SOGGA run on rhombohedral Al2B3P4Sb (#160) finished: formation energy = -0.05 eV per atom
rVV10 run on monoclinic TaWSe3S (#6), biaxial ε_∥ = +0.75%, (001) plane finished: volume = 21.5 Å³ per atom
r2SCAN run on orthorhombic Ti5Ru (#65), uniaxially strained by +2% along [100] finished: lowest optical phonon at the zone centre (negative if imaginary) = 111.2 cm⁻¹
PBEsol run on orthorhombic Mg2OS (#59), biaxial ε_∥ = +0.8%, (001) plane finished: volume = 13.9 Å³ per atom
r2SCAN run on tetragonal Cs2TaOBr5 (#107) finished: mean electronic relative permittivity = 3.055, long-wavelength refractive index (mean over directions) = 1.748, birefringence (extraordinary less ordinary index) = -0.101
PBEsol run on trigonal MgZn5Te6 (#156) (remark: without LO-TO splitting) finished: highest zone-center phonon = 288 cm⁻¹
r²SCAN+rVV10 run on monoclinic MoTeS4 (#10), biaxial ε_∥ = +1%, (100) plane finished: lowest optical phonon at the zone centre (negative if imaginary) = 82.74 cm⁻¹
r²SCAN-L run on cubic AuSn (#221) finished: density of states within about 0.2 eV of the Fermi level = 0.433 states/eV per atom, mean Fermi velocity = 12.16 10⁵ m/s
r2SCAN run on tetragonal ordered Zn2AsI0.5Br0.5 (#82), ε_biax = +1.6% in the (100) plane, all other strains zero finished: lowest optical phonon at the zone centre (negative if imaginary) = 10.52 cm⁻¹, mean electronic relative permittivity = 6.605, long-wavelength refractive index (mean over directions) = 2.570
PBEsol run on Cs2Cd2SnTe4 (C2/m) finished: bulk modulus = 21 GPa
PBEsol run on LiTaSe3 (R3c) finished: hole mass (harmonic mean over directions) = 0.323 m_e, shear modulus (Hill average) = 21.97 GPa, Young's modulus (Hill average) = 57.76 GPa, elastic constant C11 = 84.56 GPa, elastic constant C12 = 27.96 GPa, elastic constant C13 = 37.44 GPa
r2SCAN run on cubic ordered CsMg0.5Cd0.5Br3 (#225) finished: formation energy = -1.78 eV per atom
r2SCAN run on tetragonal AuO (#88) finished: volume = 14.3 Å³ per atom
r2SCAN run on orthorhombic GeSi2 (#74), external pressure of 2 GPa finished: lowest optical phonon at the zone centre (negative if imaginary) = 104.1 cm⁻¹, mean lattice thermal conductivity at 300 K = 56.29 W/(m K), mean lattice thermal conductivity at 300 K with a single isotope of each element = 63.55 W/(m K)
PBEsol run on cubic TaZrMn4 (#216) finished: density = 10.24 g/cm³, mean distance to the nearest neighbour = 2.551 Å, lattice constant a = 6.832 Å, mean distance from the Ta site to its 16 nearest neighbours = 2.864 Å
LDA run on Zr2CoNi (P21/m) finished: density of states within about 0.2 eV of the Fermi level = 0.846 states/eV per atom